rev-vdW-DF2 predicts that the (1 0 0) surface plane of CaMgPt2Al in No. 119 (8.2-Å-thick slab) (remark: doubtful) has a near-Fermi-level density of states (DOS, window half-width ≈ 0.2 eV) of 0.349 states/eV per atom. DFT-PBEsol predicts that the (1 1 0) surface plane of Au2AgZn in No. 123 (8.3-Å-thick slab) (remark: doubtful) has a near-Fermi-level density of states (DOS, window half-width ≈ 0.2 eV) of 0.335 states/eV per atom. HISS+SOC predicts that the (1 0 1) surface plane of PtAl4Ge in No. 123 (13.8-Å-thick slab) has a near-Fermi-level density of states (DOS, window half-width ≈ 0.2 eV) of 0.121 states/eV per atom. DFT-PBEsol predicts that Ir4Al in No. 87 has a near-Fermi-level density of states (DOS, window half-width ≈ 0.2 eV) of 0.740 states/eV per atom, an isotropic shear modulus μ (Hill approximation) of 153.6 GPa, a modulus of elasticity (Hill average) of 397.0 GPa, a second-order elastic constant C11 of 478.6 GPa, a second-order elastic constant C12 of 249.8 GPa and a second-order elastic constant C13 of 238.8 GPa.